Calculated properties

Formula	Space group	System	Theory	Result
TaW3S2Se6	P-6m2	-	r²SCAN+D3(BJ)	DOS within ~0.4 eV of E_F 0.170 states/eV per atom
CuGdSTe	No. 166	-0.5% strain applied along the [0001] axis	HSE06	net magnetic moment μ 1.75 μB per atom